Computed values

compound  space group  system  method  result
In$_{2}$Ga$_{2}$SbAs$_{3}$  P4mm  -  r²SCAN+SOC  volume 23.0 A^3/atom
orthorhombic WSnO$_{4}$  -  ε$_{biax}$ = +2.25% in the (100) plane  DFT-r2SCAN  lowest q = 0 optical phonon frequency ν$_{opt}$ (minus sign if imaginary) -49.10 cm⁻¹
BaBeAsH  P3m1  -  DFT-PBEsol  C$_{33}$ 98.14 GPa; C$_{44}$ 50.93 GPa; Poisson's ratio ν$_{H}$ in the Hill approximation 0.197; aggregate compressional wave velocity V$_{P}$ 4.794 km s⁻¹; transverse sound velocity v$_{t}$ of the polycrystalline aggregate 2.944 km s⁻¹; θ$_{D}$ from the mean sound velocity 370.1 K
BaNiPF  P4/nmm  ε$_{biax}$ = -1.6% in the (001) plane  DFT-HSE06  computed band gap E$_{g}$ 0.00 eV
Ba$_{4}$SiGeS$_{4}$Se$_{4}$  Pm  +1.5% [010] uniaxial strain, lateral dimensions fixed  DFT-HSE06  computed smallest direct gap 3.170 eV
K₂HgSnSSe₃  No. 8  -  DFT (LDA)  m$_{e}$* 0.17 m_0
CaAu$_{2}$In  P4/mmm  -  DFT-r2SCAN  volume 21.6 A^3/atom
ErPt$_{5}$  P6/mmm  -  DFT-PBEsol  spin polarization ratio near the Fermi energy -58.56 %; maximum atom-resolved spin moment 2.538 μ_B